Calculated properties

a-InGaZnO4, O atom (bonded to 1 In and 3 Ga; 3.16 Å from the defect) at an O vacancy holding two H (charge 0; as two H on metals; the missing O was bonded to 2 In, 1 Ga and 1 Zn; nearest metals In at 2.1 Å, Zn at 2.2 Å, Ga at 2.3 Å, In at 2.6 Å and Zn at 3.0 Å); r2SCAN (remark: such values missed their lab check; a learned potential made the glass); C_Q (e²qQ/h) of ¹⁷O -2.85 MHz; electric field gradient asymmetry parameter 0.79